Computed values

At the RPBE//rev-vdW-DF2 level, the conversion of adsorbed (CH3)2NNH2 to adsorbed CH3N(CH2)NH2 plus adsorbed hydrogen on Ru(0001) covered beforehand by 1.3 hfac per nm² (1.59 nm² cell, hfac: hexafluoroacetylacetonate) shows an activation barrier from the adsorbed reactant of 0.69 eV.